Simulation summary

wurtzite manganese monoxide by r2SCAN meta-GGA → max. atomic moment 3.88 μB, saturation magnetisation μ_0M_s 0.00 T, E(lowest non-FM order) − E(FM) -225 meV per magnetic atom [expt.: MnO (Fm-3m): ordered moment = 5 μB (for Mn, neutron diffraction)]